When vacancy-mediated Ca diffusion in Ni2Si (dinickel silicide) in Pnma (on Ni's site, paired with a vacancy of Ni, axes b < a < c, rich limits set by the pure elements or spontaneous vacancies, ignoring other compounds) is calculated with optB86b-vdW on r2SCAN geometries (remark: the same calculation in r2SCAN missed its lab check; an upper bound; diffusion in real samples may be far faster), the diffusion activation energy at the equilibrium vacancy concentration under Ni-rich conditions is 2.34 eV and the diffusion activation energy at the equilibrium vacancy concentration under Si-rich conditions is 1.54 eV.
When La migration by the vacancy mechanism in ScAl in Pm-3m (on Sc's site, paired with a vacancy of Sc, rich limits set by the pure elements or spontaneous vacancies, ignoring other compounds) is calculated with optB86b-vdW on r2SCAN geometries (remark: the same calculation in r2SCAN missed its lab check; the whole cell distorts, so it may depend on the cell's size; may not be converged with the cell's size; an upper bound; diffusion in real samples may be far faster), the diffusion activation energy at the equilibrium vacancy concentration under Sc-rich conditions is 2.69 eV and the diffusion activation energy at the equilibrium vacancy concentration under Al-rich conditions is 1.74 eV.